| Compound | System | Method | Remark | ⁶⁷Zn NMR quadrupolar coupling parameter C_Q [MHz] | Asymmetry parameter η of the electric field gradient tensor |
|---|---|---|---|---|---|
| non-crystalline InGaZnO₄ formed by cooling at 3 kelvin per picosecond | Zn atom (bonded to 4 O; 3.69 Å from the defect) at an O vacancy (charge +2; the missing O was bonded to 2 In, 1 Ga and 1 Zn; nearest metals In at 2.4 Å, In at 2.5 Å, Zn at 2.5 Å, Ga at 2.9 Å and Ga at 3.4 Å) | DFT (r2SCAN) | such values missed their lab check; a learned potential made the glass; the sign means little, as η is near 1 | 34.2 | 0.97 |